Computed values

Task: estimate the r2SCAN+D3(BJ) result for Na2Ga2STe3 (space group P3m1).
Answer: volume per atom 30.9 Å^3/atom

Q: What does r2SCAN give for CsYIn2Br6 (space group R3, #146)?
A: The ⟨ε_∞⟩ is 3.465 and the direction-averaged n(0) is 1.861.